Simulation summary

Crystal & Case & Method & Magnetic moment enclosed by the atom-centred spheres of the OH at a simulation time of 62.1 fs [μ_B] \\
\hline
hydroxylated monoclinic ZrO$_2$(001) with 7.5 bridging OH per nm² & recoil ejection of OH from the surface, COM kick to OH along the outward normal, E$_{recoil}$ = 7.275 eV, 2 O-Zr bonds to slab, group's O at depth 0.48 Å from topmost atom, A$_{cell}$ = 1.07 nm², T = 0 K, one run & r2SCAN molecular dynamics & 0.34 \\